Crystal	Symmetry	System	Method	ΔE (LDA) relative to the lower-lying structure reported for this attempt [meV atom⁻¹]
BaAu2Zn3	C2/m	compare: structure	LDA against the same structure relaxed again	53
YNiSi	Pnma	compare: structure	LDA against the same structure relaxed again	-22